When trigonal Pd2CuAl3 (space group P-3m1) is calculated with GGA-PBEsol, the lattice constant a is 4.260 Å, the lattice constant c is 5.229 Å, the density is 7.219 g/cm³ and the mean distance to the nearest neighbour is 2.593 Å.